DFT results

At the DFT (r2SCAN) level, a Ga atom (bonded to 5 O; 2.33 Å from the defect) at an O vacancy holding two H (charge +2; as one H on metal and a hydroxyl; the missing O was bonded to 1 In and 2 Ga; nearest metals Ga at 1.9 Å, Ga at 2.1 Å, In at 2.3 Å, Zn at 2.9 Å and Zn at 3.1 Å) in a-InGaZnO4 (remark: not checked against measurements; a learned potential made the glass; includes a lasting rearrangement of the glass; without the cell's charged background, about 0.2 eV higher per unit of positive charge; with the core hole its sign may differ) shows a Ga 1s binding energy shift without final-state effects, relative to the Ga average in the defect-free film of 0.09 eV and an initial-state contribution to the Ga 1s binding energy shift, referenced to the same atom with no defect present of 0.00 eV.